TaPt$_{2}$Pd in Pmmn, (001) face, 14.5 Å thick film
functional: r²SCAN+SOC
density of states within about 0.2 eV of the Fermi level: 0.444 states/eV per atom

RuCuAl$_{3}$ in I4mm, (110) face, 8.8 Å thick film
functional: r²SCAN+rVV10
remark: doubtful
density of states within about 0.2 eV of the Fermi level: 0.347 states/eV per atom

Ag$_{2}$CuSnTe$_{4}$ in I$\bar{4}$2m, (100) face, 12.2 Å thick film
functional: DFT-LDA
density of states within about 0.2 eV of the Fermi level: 0.421 states/eV per atom

VPt$_{3}$, (001)-oriented film, film thickness ca. 9 Å, {0001} surface in the underlying hexagonal setting, Pd substitution at the outermost Pt positions
functional: HSE
density of states within about 0.2 eV of the Fermi level: 0.428 states/eV per atom
spin polarisation near the Fermi level: 10.52 %
largest spin moment on one atom: 2.020 μB

K$_{2}$IrBr$_{6}$ in C2/m, (001) face, 17.8 Å thick film
functional: r²SCAN
density of states within about 0.2 eV of the Fermi level: 0.505 states/eV per atom
spin polarisation near the Fermi level: -87.15 %
largest spin moment on one atom: 0.577 μB

SrNiSi$_{2}$ in R$\bar{3}$m, (10$\bar{1}$0) face, 5.6 Å thick film
functional: r²SCAN+rVV10
remark: doubtful
density of states within about 0.2 eV of the Fermi level: 0.388 states/eV per atom

Zr$_{4}$CrZn$_{3}$ in P4/mmm, (110) face, 4.6 Å thick film
functional: DFT-LDA
density of states within about 0.2 eV of the Fermi level: 1.095 states/eV per atom
spin polarisation near the Fermi level: -3.14 %
largest spin moment on one atom: 0.540 μB

Ca$_{8}$PN$_{4}$ in F$\bar{4}$3m, (001) face, 5.2 Å thick film
functional: optPBE-vdW
density of states within about 0.2 eV of the Fermi level: 0.221 states/eV per atom

LaIrAs$_{2}$ in R$\bar{3}$m, (11$\bar{2}$0) face, 10.2 Å thick film
functional: GGA-PBEsol
density of states within about 0.2 eV of the Fermi level: 0.505 states/eV per atom

La4SnSe3 in I4/mmm, (100) surface, 15.4 Å film
functional: r²SCAN+SOC
density of states within about 0.2 eV of the Fermi level: 0.462 states/eV per atom

CaMgYZn in P4mm
functional: GGA-PBEsol
density of states within about 0.2 eV of the Fermi level: 0.883 states/eV per atom
mean Fermi velocity: 2.789 10⁵ m/s
shear modulus (Hill average): 21.51 GPa
Young's modulus (Hill average): 54.56 GPa
elastic constant C11: 63.14 GPa
elastic constant C12: 26.81 GPa

Mg$_{2}$Hf$_{2}$Pt$_{3}$ in R$\bar{3}$m, (10$\bar{1}$1) face, 7.8 Å thick film
functional: HSE
density of states within about 0.2 eV of the Fermi level: 0.372 states/eV per atom

Fe$_{2}$Pt$_{2}$PdNi$_{2}$ in C2/m
functional: r²SCAN
density of states within about 0.2 eV of the Fermi level: 0.764 states/eV per atom
spin polarisation near the Fermi level: -65.00 %
largest spin moment on one atom: 3.202 μB

LaNiSiN in P4/nmm, (100) surface, 7.6 Å film
functional: r²SCAN+rVV10
density of states within about 0.2 eV of the Fermi level: 0.545 states/eV per atom

Ir$_{8}$Ni$_{3}$ in C2/m, (100) face, 8.1 Å thick film
functional: r²SCAN
density of states within about 0.2 eV of the Fermi level: 1.385 states/eV per atom

Sc$_{2}$Rh$_{4}$ZnSn in R$\bar{3}$m
functional: HSE
density of states within about 0.2 eV of the Fermi level: 0.124 states/eV per atom